DFT results

When Be_i in Si (charge +1, spin 1/2, about D3d symmetry, nucleus: Si with 1 Be at 2.30 Å and 4 Si at 2.35 to 2.43 Å, 2.3 Å from the atom with the most spin, mean of 6 alike) is calculated with HSE06 (remark: the isotropic part lacks core polarization), the ²⁹Si Fermi contact term is 7.93 MHz and the A_dip(²⁹Si) (A∥ = A_iso + 2A_dip) is -1.37 MHz.